Simulation summary

Fe3LaSi2 (P63/mmc) by r²SCAN -> density 6.14 g/cm³, energy above competing phases -41 meV/atom, cohesive energy 5.00 eV/atom, states at Fermi level 0.51 per eV per atom
GaPHCl (P-3m1) by r2SCAN+rVV10 -> density 2.77 g/cm³, energy above competing phases 88 meV/atom, cohesive energy 3.16 eV/atom
Re2W7B4C7 (P3m1) by r²SCAN -> density 14.80 g/cm³, energy above competing phases 27 meV/atom, cohesive energy 7.68 eV/atom, states at Fermi level 0.20 per eV per atom
ZrP2 (I4/mcm) by r²SCAN -> density 4.84 g/cm³, cohesive energy 5.25 eV/atom, states at Fermi level 0.14 per eV per atom; vs observed: ZrP2 (phase not stated): density = 5.1 g/cm³ (orthorhombic)
PtBeBr6 (C2221) by r²SCAN -> density 4.17 g/cm³, energy above competing phases 29 meV/atom, cohesive energy 2.80 eV/atom
NaGeNbO5 (P21/c) by r²SCAN -> density 4.33 g/cm³, energy above competing phases -8 meV/atom, cohesive energy 5.60 eV/atom
Al2Ge2O7 (P21/c) by r²SCAN -> density 4.19 g/cm³, cohesive energy 5.60 eV/atom
GaAuPd2 (P4/mbm) by r²SCAN -> density 12.89 g/cm³, energy above competing phases 30 meV/atom, cohesive energy 4.07 eV/atom, states at Fermi level 0.15 per eV per atom
Dy2NaRbO4 (R-3m) by r²SCAN -> density 6.72 g/cm³, energy above competing phases 7 meV/atom
Be(HCO3)2 (P4122) by r2SCAN+rVV10 -> density 2.02 g/cm³, energy above competing phases 18 meV/atom, cohesive energy 5.31 eV/atom
ThCN (C2/m) by r²SCAN -> density 8.42 g/cm³, energy above competing phases 30 meV/atom, cohesive energy 7.26 eV/atom
CdCs6Cl8 (Fm-3m) by r2SCAN+rVV10 -> density 3.18 g/cm³, energy above competing phases 64 meV/atom, cohesive energy 3.22 eV/atom